First-principles data

At the r2SCAN+rVV10 on r2SCAN geometries level, the recoil ejection of HfCl2 from the surface of monoclinic HfO2(-111), initially bare, with O replaced by 2 Cl at 0.8 per nm² (HfCl2 incl. shared ligands, outward surface-normal kick, 5 Hf-O, 3 Cl-Hf surface bonds, Hf 1.77 Å below the top atom, 1.31 nm² cell, 0 K) (remark: not checked against measurements) shows a neutral HfCl2 removal energy at frozen geometry of 20.25 eV.